Simulation summary

PBEsol run on orthorhombic Pca2₁ ZrO₂, in-plane lattice fixed to the polar phase's (101) plane at +1% biaxial strain, most stable orientation of this phase (remark: not checked against measurements) finished: energy relative to the polar Pca21 film = -0.2 meV per formula unit
PBEsol run on monoclinic (P21/c) Hf0.5Zr0.5O2 with Ba on 3.12% of the cation sites and compensating vacancies on 1.56% of the O sites, clamped to the polar phase's (001) plane at -3% biaxial strain, in its own lowest orientation, one quasi-random Zr16Hf15BaO63 cell (remark: not checked against measurements) finished: energy relative to the polar Pca21 film = -29.7 meV per formula unit
r2SCAN+rVV10 run on polar o-ZrO₂ with 6.25% of the cations replaced by Ca and 3.12% of the O sites left vacant as compensation, in-plane cell vectors of the polar phase's (111) plane scaled by 0% biaxial strain, own orientation of lowest energy, one special quasi-random Zr₃₀Ca₂O₆₂ cell (remark: not checked against measurements; the polar phase is strongly distorted; the best-oriented polar phase is strongly distorted) finished: energy relative to the polar Pca21 film = 0.0 meV per formula unit
LDA run on t-ZrO₂:Ga (P42/nmc) with 6.25% Ga on the cation sublattice and 1.56% charge-compensating V_O on the O sublattice, in-plane cell vectors of the polar phase's (001) plane scaled by 0% biaxial strain, own orientation of lowest energy, one special quasi-random Zr₃₀Ga₂O₆₃ cell (remark: the same calculation in r2SCAN+rVV10 missed its lab check) finished: energy relative to the polar Pca21 film = -9.9 meV per formula unit
r2SCAN+rVV10 run on antipolar orthorhombic (Pbca) ZrO2 with Nd on 6.25% of the cation sites and compensating vacancies on 1.56% of the O sites, clamped to the polar phase's (111) plane at +2% biaxial strain, in its own lowest orientation, one quasi-random Zr30Nd2O63 cell (remark: not checked against measurements) finished: energy relative to the polar Pca21 film = -4.9 meV per formula unit
LDA run on tetragonal (P42/nmc) HfO2 with Ce on 12.5% of the cation sites, clamped to the polar phase's (001) plane at -2% biaxial strain, in its own lowest orientation, one quasi-random Hf28Ce4O64 cell (remark: the same calculation in r2SCAN+rVV10 missed its lab check; the tetragonal cell is distorted, and is tetragonal only on average) finished: energy relative to the polar Pca21 film = 26.7 meV per formula unit
r2SCAN+rVV10 run on titanium-doped ZrO₂, antipolar orthorhombic phase (Pbca), dopant concentration 12.5% of cation sites, in-plane cell vectors of the polar phase's (001) plane scaled by 0% biaxial strain, own orientation of lowest energy, one special quasi-random Zr₂₈Ti₄O₆₄ cell (remark: not checked against measurements) finished: energy relative to the polar Pca21 film = -4.1 meV per formula unit
PBEsol run on monoclinic (P21/c) ZrO2 with Ce on 12.5% of the cation sites, clamped to the polar phase's (001) plane at +2% biaxial strain, in its own lowest orientation, one quasi-random Zr28Ce4O64 cell (remark: not checked against measurements) finished: energy relative to the polar Pca21 film = -59.5 meV per formula unit
HSE06 on r2SCAN+rVV10 geometries run on orthorhombic antipolar Hf₀.₅Zr₀.₅O₂ (space group No. 61, Pbca) containing gadolinium on 6.25% of its cation sites and charge-balancing oxygen vacancies on 1.56% of its O sites, in-plane cell vectors of the polar phase's (001) plane scaled by +2% biaxial strain, own orientation of lowest energy, one special quasi-random Hf₁₅Zr₁₅Gd₂O₆₃ cell (remark: not checked against measurements) finished: energy relative to the polar Pca21 film = -10.2 meV per formula unit
r2SCAN run on tetragonal (P42/nmc) Hf0.5Zr0.5O2 with Ce on 12.5% of the cation sites, clamped to the polar phase's (111) plane at +2% biaxial strain, in its own lowest orientation, one quasi-random Hf14Zr14Ce4O64 cell (remark: the same calculation in r2SCAN+rVV10 missed its lab check; the tetragonal cell is distorted, and is tetragonal only on average) finished: energy relative to the polar Pca21 film = 10.1 meV per formula unit
r2SCAN run on Sr-doped monoclinic HfO₂ (P21/c) with Sr on 6.25% of cation sites and charge-compensating vacancies on 3.12% of O sites, in-plane cell vectors of the polar phase's (001) plane scaled by 0% biaxial strain, own orientation of lowest energy, one special quasi-random Hf₃₀Sr₂O₆₂ cell (remark: not checked against measurements) finished: energy relative to the polar Pca21 film = -9.1 meV per formula unit
r2SCAN+rVV10 run on t-HfO₂:Y (P42/nmc) with 12.5% Y on the cation sublattice and 3.12% charge-compensating V_O on the O sublattice, in-plane cell vectors of the polar phase's (001) plane scaled by -2% biaxial strain, own orientation of lowest energy, one special quasi-random Hf₂₈Y₄O₆₂ cell (remark: this method missed its lab check; the tetragonal cell is distorted, and is tetragonal only on average) finished: energy relative to the polar Pca21 film = -13.7 meV per formula unit
HSE06 on r2SCAN+rVV10 geometries run on t-HfO₂:In (P42/nmc) with 6.25% In on the cation sublattice and 1.56% charge-compensating V_O on the O sublattice, in-plane cell vectors of the polar phase's (001) plane scaled by -2% biaxial strain, own orientation of lowest energy, one special quasi-random Hf₃₀In₂O₆₃ cell (remark: the same calculation in r2SCAN+rVV10 missed its lab check; the tetragonal cell is distorted, and is tetragonal only on average) finished: energy relative to the polar Pca21 film = 38.1 meV per formula unit
PBEsol run on orthorhombic antipolar HfO₂ (space group No. 61, Pbca) containing gadolinium on 6.25% of its cation sites and charge-balancing oxygen vacancies on 1.56% of its O sites, in-plane cell vectors of the polar phase's (111) plane scaled by +1% biaxial strain, own orientation of lowest energy, one special quasi-random Hf₃₀Gd₂O₆₃ cell (remark: not checked against measurements) finished: energy relative to the polar Pca21 film = -10.6 meV per formula unit
r2SCAN run on t-Hf₀.₅Zr₀.₅O₂ (P42/nmc), in-plane cell vectors of the polar phase's (011) plane scaled by +1% biaxial strain, own orientation of lowest energy, one special quasi-random Hf₁₆Zr₁₆O₆₄ cell (remark: the same calculation in r2SCAN+rVV10 missed its lab check) finished: energy relative to the polar Pca21 film = 60.6 meV per formula unit
r2SCAN+rVV10 run on tetragonal (P42/nmc) Hf0.5Zr0.5O2 with Ga on 12.5% of the cation sites and compensating vacancies on 3.12% of the O sites, clamped to the polar phase's (001) plane at 0% biaxial strain, in its own lowest orientation, one quasi-random Hf14Zr14Ga4O62 cell (remark: this method missed its lab check; the tetragonal cell is distorted, and is tetragonal only on average) finished: energy relative to the polar Pca21 film = -20.8 meV per formula unit
r2SCAN+rVV10 run on ZrO₂:N in the monoclinic P21/c phase, N on 3.12% of the anion sublattice, compensating V_O on 1.56% of sites, epitaxially constrained to the polar phase's +2% biaxially strained (001) plane, in its own most stable orientation, Zr₃₂O₆₁N₂ cell (remark: not checked against measurements) finished: energy relative to the polar Pca21 film = -72.5 meV per formula unit
r2SCAN+rVV10 run on La/Nb co-substituted HfO₂ (monoclinic, P21/c) with cation fractions of 6.25% and 6.25%, respectively, in-plane cell vectors of the polar phase's (001) plane scaled by 0% biaxial strain, own orientation of lowest energy, one special quasi-random Hf₂₈La₂Nb₂O₆₄ cell (remark: not checked against measurements) finished: energy relative to the polar Pca21 film = -17.7 meV per formula unit
PBEsol run on La/Nb co-substituted ZrO₂ (monoclinic, P21/c) with cation fractions of 6.25% and 6.25%, respectively, in-plane cell vectors of the polar phase's (001) plane scaled by 0% biaxial strain, own orientation of lowest energy, one special quasi-random Zr₂₈La₂Nb₂O₆₄ cell (remark: not checked against measurements) finished: energy relative to the polar Pca21 film = -28.2 meV per formula unit
LDA run on t-HfO₂:La (P42/nmc) with 6.25% La on the cation sublattice and 1.56% charge-compensating V_O on the O sublattice, in-plane cell vectors of the polar phase's (001) plane scaled by 0% biaxial strain, own orientation of lowest energy, one special quasi-random Hf₃₀La₂O₆₃ cell (remark: the same calculation in r2SCAN+rVV10 missed its lab check; the tetragonal cell is distorted, and is tetragonal only on average) finished: energy relative to the polar Pca21 film = 45.7 meV per formula unit
HSE06 on r2SCAN+rVV10 geometries run on t-HfO₂:Er (P42/nmc) with 6.25% Er on the cation sublattice and 1.56% charge-compensating V_O on the O sublattice, in-plane cell vectors of the polar phase's (001) plane scaled by -2% biaxial strain, own orientation of lowest energy, one special quasi-random Hf₃₀Er₂O₆₃ cell (remark: the same calculation in r2SCAN+rVV10 missed its lab check) finished: energy relative to the polar Pca21 film = 28.3 meV per formula unit
LDA run on t-ZrO₂:Al (P42/nmc) with 12.5% Al on the cation sublattice and 3.12% charge-compensating V_O on the O sublattice, in-plane cell vectors of the polar phase's (001) plane scaled by -2% biaxial strain, own orientation of lowest energy, one special quasi-random Zr₂₈Al₄O₆₂ cell (remark: the same calculation in r2SCAN+rVV10 missed its lab check; the polar phase is strongly distorted; the tetragonal cell is distorted, and is tetragonal only on average) finished: energy relative to the polar Pca21 film = -45.5 meV per formula unit
PBEsol run on tetragonal (P42/nmc) Hf0.5Zr0.5O2 with Er on 6.25% of the cation sites and compensating vacancies on 1.56% of the O sites, clamped to the polar phase's (001) plane at -2% biaxial strain, in its own lowest orientation, one quasi-random Hf15Zr15Er2O63 cell (remark: the same calculation in r2SCAN+rVV10 missed its lab check) finished: energy relative to the polar Pca21 film = 8.5 meV per formula unit
r2SCAN run on polar orthorhombic (Pca21) Hf0.5Zr0.5O2 with N on 3.12% of the anion sites and compensating vacancies on 1.56% of the O sites, clamped to the polar phase's (001) plane at 0% biaxial strain, in its own lowest orientation, one quasi-random Hf16Zr16O61N2 cell (remark: not checked against measurements) finished: energy relative to the polar Pca21 film = 0.0 meV per formula unit
r2SCAN+rVV10 run on tin-doped ZrO₂, antipolar orthorhombic phase (Pbca), dopant concentration 6.25% of cation sites, in-plane cell vectors of the polar phase's (001) plane scaled by +2% biaxial strain, own orientation of lowest energy, one special quasi-random Zr₃₀Sn₂O₆₄ cell (remark: not checked against measurements) finished: energy relative to the polar Pca21 film = -11.4 meV per formula unit
HSE06 on r2SCAN+rVV10 geometries run on monoclinic (P21/c) Hf0.5Zr0.5O2 with La on 6.25% of the cation sites and Ta on 6.25% of the cation sites, clamped to the polar phase's (001) plane at 0% biaxial strain, in its own lowest orientation, one quasi-random Hf14Zr14La2Ta2O64 cell (remark: not checked against measurements) finished: energy relative to the polar Pca21 film = -36.5 meV per formula unit
HSE06 on r2SCAN+rVV10 geometries run on monoclinic (P21/c) ZrO2 with uncompensated vacancies on 3.12% of the O sites, clamped to the polar phase's (001) plane at -2% biaxial strain, in its own lowest orientation, Zr32O62 cell (remark: not checked against measurements) finished: energy relative to the polar Pca21 film = -43.4 meV per formula unit
PBEsol run on t-ZrO₂:Lu (P42/nmc) with 6.25% Lu on the cation sublattice and 1.56% charge-compensating V_O on the O sublattice, in-plane cell vectors of the polar phase's (001) plane scaled by 0% biaxial strain, own orientation of lowest energy, one special quasi-random Zr₃₀Lu₂O₆₃ cell (remark: the same calculation in r2SCAN+rVV10 missed its lab check) finished: energy relative to the polar Pca21 film = 14.2 meV per formula unit
r2SCAN+rVV10 run on polar orthorhombic (Pca21) Hf0.5Zr0.5O2 with Ca on 6.25% of the cation sites and compensating vacancies on 3.12% of the O sites, clamped to the polar phase's (111) plane at 0% biaxial strain, in its own lowest orientation, one quasi-random Hf15Zr15Ca2O62 cell (remark: not checked against measurements) finished: energy relative to the polar Pca21 film = 0.0 meV per formula unit
LDA run on polar orthorhombic (Pca21) Hf0.5Zr0.5O2 with Zn on 3.12% of the cation sites and compensating vacancies on 1.56% of the O sites, clamped to the polar phase's (001) plane at +2% biaxial strain, in its own lowest orientation, one quasi-random Zr16Hf15ZnO63 cell (remark: not checked against measurements) finished: energy relative to the polar Pca21 film = -13.5 meV per formula unit
LDA run on orthorhombic antipolar ZrO₂ (space group No. 61, Pbca) containing barium on 6.25% of its cation sites and charge-balancing oxygen vacancies on 3.12% of its O sites, in-plane cell vectors of the polar phase's (111) plane scaled by -2% biaxial strain, own orientation of lowest energy, one special quasi-random Zr₃₀Ba₂O₆₂ cell (remark: not checked against measurements) finished: energy relative to the polar Pca21 film = -32.4 meV per formula unit
r2SCAN+rVV10 run on monoclinic (P21/c) HfO2 with Gd on 12.5% of the cation sites and compensating vacancies on 3.12% of the O sites, clamped to the polar phase's (111) plane at +2% biaxial strain, in its own lowest orientation, one quasi-random Hf28Gd4O62 cell (remark: not checked against measurements) finished: energy relative to the polar Pca21 film = 10.6 meV per formula unit